| crystal | case | method | remark | furthest extent of the film's oxygen beyond its last cation layer towards the electrode [angstrom] |
|---|---|---|---|---|
| short-circuited Mo(110)/HfO2(001)/Mo(110) capacitor with a polar Pca2_1 film | 8 cation planes thick, bcc Mo strained to fit the film, abrupt single-domain model, polarization counted from cubic fluorite, with 1/2 O added and 1/2 H added for each outermost cation at its top interface, polarized away from the top interface, at the interface that the polarization points away from | r2SCAN+rVV10 | not checked against measurements | 1.79 |
| Pt(111)/w-AlN(0001)/Pt(111) capacitor in short circuit | 8 cation planes thick, fcc Pt strained to fit the film, single domain, with 1/3 O added for each outermost cation at its top interface, polarized away from the top interface, at the interface that the polarization points away from | r2SCAN+rVV10 | not checked against measurements; an electrode reconstructed; an interface reacted | 0.33 |
| zero-bias junction of FE Hf0.5Zr0.5O2(001) (Pca2_1) with Ti-terminated TiN(111) on both sides | 8 cation planes thick, ordered alloy, rock-salt TiN strained to fit the film, abrupt single-domain model, polarization counted from cubic fluorite, with 1/2 O removed and 1/2 F added for each outermost cation at its top interface, polarized away from the top interface, at the interface that the polarization points away from | r2SCAN+rVV10 | not checked against measurements; the film became distorted at an interface | 1.66 |
| a shorted capacitor of polar (Pca21) Hf0.5Zr0.5O2 (001) between RuAl(110) electrodes | 8 cation planes thick, ordered alloy, CsCl-type RuAl strained to fit the film, abrupt single-domain model, polarization counted from cubic fluorite, with 1/2 H added for each outermost cation at its top interface, polarized toward the top interface, at the interface that the polarization points toward | r2SCAN+rVV10 | not checked against measurements | 0.76 |